Simulation summary

bare (100)-oriented silicon surface with asymmetric dimers in a primitive (2×2) pattern, surface Si atom (bonded to 3 Si, and to C of the adsorbate; 0.3 Å below the adsorbate-free surface's top heavy atom) beside reacted Si(OEt)4 (split into C6H15O3Si (on Si) and C2H5O (on Si)), θ = 0.85 nm⁻² by r2SCAN ΔSCF on r2SCAN+rVV10 geometries (remark: its lab check passed, but had no case like this; other products may be lower) -> Si 2p3/2 core-electron binding energy (CEBE) from the adsorbate-free substrate's vacuum level on a scale anchored to one measured line 104.64 eV, Si 2p3/2 binding energy shift relative to the substrate peak 0.40 eV, initial-state contribution to the Si 2p3/2 core-level shift relative to the substrate peak 0.22 eV, final-state term of ΔEB(Si 2p3/2) relative to the substrate peak 0.18 eV
two-atom system of uncharged Si and V in free space, lowest electronic state found, head-on collision, vs. center-of-mass energy by scalar-relativistic PBE0 (remark: not checked against measurements) -> distance of closest approach at 1 eV 1.697 Å, distance of closest approach at 3 eV 1.592 Å, distance of closest approach at 10 eV 1.395 Å, distance of closest approach at 30 eV 1.164 Å, distance of closest approach at 100 eV 0.915 Å, distance of closest approach at 300 eV 0.672 Å